Simulation summary

Calculations on the vacancy–La complex (VO–LaHf) in hafnon (HfSiO4) (charge +2, spin 1/2, about C1 symmetry, nucleus: O with 1 Si at 1.64 Å and 2 Hf at 2.11 to 2.26 Å, 2.68 Å from the atom with the most spin) with r2SCAN on HSE06 geometries (remark: the defect's images may have set the spin's place) yield an oxygen-17 quadrupole coupling constant (QCC) of 3.13 MHz and a net unpaired spin inside the atomic Voronoi polyhedron of 0.014 electrons.
With DD-PBE0 on HSE06 geometries, we obtain for the Zr–Ti complex (ZrHf–TiHf) in monoclinic HfO2 (charge -2, spin 1, about C1 symmetry, nucleus: O with 3 Hf at 2.10 to 2.19 Å and 1 Ti at 2.25 Å, 2.25 Å from the atom with the most spin) (remark: the sign means little, as η is near 1) an oxygen-17 quadrupole coupling constant (QCC) of -0.64 MHz.